First-principles data

ordered Ta0.2Nb0.8W (P4/mmm, no. 123); optPBE-vdW; density of states within about 0.2 eV of the Fermi level: 0.679 states/eV per atom
AgPd2Sn (P4/mmm, no. 123); GGA-PBEsol (remark: without LO-TO splitting); top optical phonon: 189 cm-1
PdTa3 (Cmmm, no. 65), at 8 GPa; PBEsol+SOC; density of states within about 0.2 eV of the Fermi level: 0.908 states/eV per atom; mean Fermi velocity: 4.089 10⁵ m/s
AsB4N2Sb (P-4m2, no. 115); MS-B86bl; energy of formation: 0.5 eV/atom